First-principles data

| Formula | Case | Functional | Remark | Result |
|---|---|---|---|---|
| conversion of surface-bound N(CH₃)₂ and NH₃ into surface-bound HN(CH₃)₂ and NH₂ on Mo(110) | - | harmonic transition-state theory on rev-vdW-DF2 | this method missed its lab check on barriers | log10 of the forward rate constant in s⁻¹ (200 °C, per site at unit coverages) 5.0; log10 of the forward rate constant in s⁻¹ (300 °C, per site at unit coverages) 6.3; log10 of the forward rate constant in s⁻¹ (400 °C, per site at unit coverages) 7.2; log10 of the backward rate constant in s⁻¹ (300 °C, per site at unit coverages) 6.5 |
| CH₃NC(CH₃)(O)NCH₃* dissociation into CH₃NC(CH₃)O* and CH₃N* on Rh(111) | - | harmonic transition-state theory on optB88-vdW//rev-vdW-DF2 | the same calculation in rev-vdW-DF2 missed its lab check on barriers | log10 of the forward rate constant in s⁻¹ (200 °C) 11.6; log10 of the forward rate constant in s⁻¹ (300 °C) 12.0; log10 of the forward rate constant in s⁻¹ (400 °C) 12.3; log10 of the backward rate constant in s⁻¹ (300 °C, per site at unit coverages) -5.8 |
| the reaction Ru(cod)* → Ru(cyclo[CCH2CH2CHCHCH2CH2CH])* + H* on Ru(0001) | cod: 1,5-cyclooctadiene | harmonic transition-state theory on optB88-vdW//rev-vdW-DF2 | the same calculation in rev-vdW-DF2 missed its lab check on barriers | log10 of the forward rate constant in s⁻¹ (200 °C) 10.6; log10 of the forward rate constant in s⁻¹ (300 °C) 11.0; log10 of the forward rate constant in s⁻¹ (400 °C) 11.2; log10 of the backward rate constant in s⁻¹ (300 °C, per site at unit coverages) 7.3 |
| step c-[CH₂CH₂CH₂CHCH](ad) → c-[CH₂CH₂CHCHCH](ad) + H(ad) on the Si-terminated (112) facet of tetragonal-phase MoSi₂ | - | harmonic transition-state theory on optB88-vdW//rev-vdW-DF2 | the same calculation in rev-vdW-DF2 missed its lab check on barriers | log10 of the forward rate constant in s⁻¹ (200 °C) 5.9; log10 of the forward rate constant in s⁻¹ (300 °C) 7.3; log10 of the forward rate constant in s⁻¹ (400 °C) 8.3; log10 of the reaction probability per collision from the gas (300 °C) -0.1 |
| the reaction CH3CH2CH2* → CH3CH2CH* + H* on Al-terminated θ-CuAl2(001) | - | harmonic transition-state theory on RPBE//rev-vdW-DF2 | - | log10 of the forward rate constant in s⁻¹ (200 °C) -3.4; log10 of the forward rate constant in s⁻¹ (300 °C) -0.5; log10 of the forward rate constant in s⁻¹ (400 °C) 1.5; log10 of the backward rate constant in s⁻¹ (300 °C, per site at unit coverages) 0.6 |
| reaction Ir(cod)* → Ir(cyclo[CCH2CH2CHCHCH2CH2CH])* + H* on Ir(111) | cod: 1,5-cyclooctadiene | harmonic transition-state theory on optB88-vdW//rev-vdW-DF2 | the same calculation in rev-vdW-DF2 missed its lab check on barriers | log10 of the forward rate constant in s⁻¹ (200 °C) 4.6; log10 of the forward rate constant in s⁻¹ (300 °C) 5.8; log10 of the forward rate constant in s⁻¹ (400 °C) 6.7; log10 of the backward rate constant in s⁻¹ (300 °C, per site at unit coverages) 5.2 |
| the reaction Sc(cyclo[C(CH2)CHCHCHCH])* → Sc* + cyclo[C(CH2)CHCHCHCH]* on Al/Sc-terminated Al3Sc(111) precovered with 12.1 N per nm² | 1.16 nm² cell | harmonic transition-state theory on RPBE//rev-vdW-DF2 | the surface itself rearranges; the layer rearranges into a lower form than its reference; the layer has a lower arrangement that the search missed; counts from the reactant's rearranged layer; the top may be too high, as its layer is in a higher form than the reactant's; may include a further rebuilding of the surface | log10 of the forward rate constant in s⁻¹ (200 °C) -17.9; log10 of the forward rate constant in s⁻¹ (300 °C) -12.5; log10 of the forward rate constant in s⁻¹ (400 °C) -8.8 |
| elementary step C₂H₄_ad → 2 CH₂_ad on Si-terminated Mo₅Si₃(110) | - | harmonic transition-state theory on optB88-vdW//rev-vdW-DF2 | the same calculation in rev-vdW-DF2 missed its lab check on barriers | log10 of the forward rate constant in s⁻¹ (200 °C) -2.1; log10 of the forward rate constant in s⁻¹ (300 °C) 0.5; log10 of the forward rate constant in s⁻¹ (400 °C) 2.3; log10 of the backward rate constant in s⁻¹ (300 °C, per site at unit coverages) 3.0; log10 of the reaction probability per collision from the gas (300 °C) -4.3 |
| C54-TiSi₂(111) surface step Si₂H₆(a) → SiH₃SiH₂(a) + H(a) (Si-terminated, 3.7 N(CH₃)₂/nm² preadsorbed) | cell cross-section 1.36 nm^2 | harmonic transition-state theory on rev-vdW-DF2 | this method missed its lab check on clean surfaces' barriers; an adsorbed state may be short-lived; it may split as it lands; the layer rearranges into a higher form than its reference, and a lower one may exist; the barrier may be far too high, as the top wasn't joined to the reactant; no saddle, as the path falls straight to the products | log10 of the forward rate constant in s⁻¹ (200 °C) 3.1; log10 of the forward rate constant in s⁻¹ (300 °C) 4.3; log10 of the forward rate constant in s⁻¹ (400 °C) 5.1 |